AcRhB2O6 (space group R-3, no. 148) by DFT (r2SCAN) => formation enthalpy -2.52 eV/atom
V3RbCs2F12 (space group P-1, no. 2) by r2SCAN+U => electron effective mass m_n* (density of states) 21 m_e, effective conduction band density of states (300 K) 2.4e+21 cm^-3, energy of the next same-spin conduction band above the lowest conduction band 0.00 eV, separation between E_c↑ and E_c↓ 1.23 eV, valence band DOS mass 17 m_e, effective density of states for holes at room temperature 1.7e+21 cm^-3